First-principles data

formula & space group & system & experiment & method & remark & result \\
\hline
Au1 Cu1 Hf2 Zr8 & I4/mmm & - & - & SevenNet-0 (machine-learned potential) & - & G$_{VRH}$ 12.28 GPa; E$_{Hill}$ 35.41 GPa; highest phonon frequency at q = 0 for the cell used in the calculation 167.9 cm-1; mixing enthalpy with respect to P4/mmm HfZr$_4$Cu and P4/mmm HfZr$_4$Au 1.587 meV per atom; Poisson's ratio from the Hill-averaged bulk and shear moduli 0.442; longitudinal acoustic velocity (polycrystalline average) 3.695 km s⁻¹ \\
As1 Ga1 In2 P2 & I-4m2 & biaxial ε$_∥$ = +1.5%, (001) plane & - & HSE06 & - & calculated electronic band gap 1.18 eV \\
As2 Ba3 N8 O6 P4 & P-1 & [001] axis strained uniaxially by -1.2% & - & r2SCAN & without LO-TO splitting & top zone-centre optical mode 1180 cm-1 \\
As2 Ba2 Mn1 O2 Zn2 & I4/mmm & biaxial ε$_∥$ = +0.5%, (001) plane & - & r2SCAN+rVV10 & - & volume per atom 19.1 Å3/atom \\
Ag2 Ge1 Hg1 Se4 & I-42m & - & - & optB88-vdW & doubtful: it includes the strain energy of another functional's geometry & enthalpy of formation -0.02 eV per atom \\
O8 Ru4 Ti1 & C2/m & - & - & r2SCAN & - & volume per atom 11.5 Å3/atom \\
Mg2 Pb3 S5 & R-3m & - & - & rev-vdW-DF2 & - & harmonic average of the effective mass of holes over crystal directions 0.278 m_0 \\
Ba2 Pt1 Se1 & P4/mmm & - & - & PBEsol & doubtful & relative permittivity ε$_r$ (electronic contribution, averaged over directions) 8.466; n$_∞$ (orientational average) 2.910 \\
Ta3C2 & R-3m & - & - & HSE06 & - & calculated electronic band gap 0.00 eV \\
Cd1 K1 Na1 S2 & P2/c & - & - & r2SCAN & - & avg. NN distance at the Na site (2 neighbors) 2.589 Å \\
Ru2Ge3 & P-4c2 & +1.5% biaxial strain in the (001) plane & unstrained Ru2Ge3 (tetragonal high-temperature phase, P-4c2): band gap 0.34 eV (high-temperature phase, gap derived from resistivity, resistivity vs temperature) & HSE06 & - & calculated minimum direct band gap 0.650 eV; strain-induced change in total energy 7.539 meV per atom; direction-averaged in-plane stress σ$_{ip}$ (positive for tension) 5.264 GPa \\
As2 Cd1 Mg1 P2 Sn2 & P1 & - & - & HSE06 & - & calculated minimum direct band gap 1.217 eV \\
Al1 As2 In3 P2 & Cmm2 & - & - & PET-OMAD-S (machine-learned potential) & - & directionally averaged lattice thermal conductivity κ$_L$ at room temperature 15.42 W/m-K; directionally averaged lattice thermal conductivity at room temperature without isotope scattering 15.45 W/m-K \\
Y2Zn3Al & Cm & - & - & PET-OMAD-S (machine-learned potential) & - & lowest Γ-point phonon frequency excluding acoustic modes (imaginary reported as negative) 85.64 cm-1 \\
Ag1 Ga1 Ni2 & P4/mmm & - & - & LDA & - & volume per atom 12.2 Å3/atom \\
Cr1 Mo2 Os6 Si3 & Immm & - & - & r2SCAN & - & volume per atom 13.7 Å3/atom \\
Zn4STe3 & P3m1 & - & - & r2SCAN & - & unit-cell edge length a 4.199 Å; lattice constant c 13.77 Å; density ρ 5.342 g/cm3; ⟨d$_{NN}$⟩ 2.527 Å \\
F6 Ga1 Y1 & Fm-3m & biaxial ε$_∥$ = -2%, (001) plane & - & r2SCAN & - & density ρ 3.519 g/cm3; ⟨d$_{NN}$⟩ 1.896 Å; minimum first-shell distance around Y 2.124 Å; maximum first-shell bond length around yttrium 2.175 Å; ε$_⊥$ (normal to the (001) plane) 0.410 % \\
Mo2TiSe6 & C2/m & - & - & r2SCAN+rVV10 & - & bulk modulus B$_0$ 40 GPa \\
Hg2 S4 Se3 Zn5 & R3m & - & - & r2SCAN & doubtful: the gap is so narrow that the bands may be inverted & harmonic average of the effective mass of holes over crystal directions 0.274 m_0 \\
chalcopyrite ZnSiAs2 & I-42d & at 2 GPa & ZnSiAs2 (chalcopyrite, I-42d) at ambient pressure: band gap 1.7 eV (300 K, direct) & DD-RSH-CAM & - & calculated electronic band gap 1.74 eV \\
CsNaO & P4/nmm & - & - & LDA & doubtful: it relaxed to a cell whose proportions differ from the given one's by over 8% & m$_e$* 0.32 m_0 \\
Ag1 Au4 & C2/m & - & - & BEEF-vdW & - & N(E) within ~0.4 eV of E$_F$ 0.272 states/eV per atom \\
Au1 Ga1 La1 Ni1 & R3m & - & - & r2SCAN+rVV10 & - & N(E) within ~0.2 eV of E$_F$ 0.585 states/eV per atom; Fermi velocity averaged over the Fermi surface 4.804 10⁵ m/s \\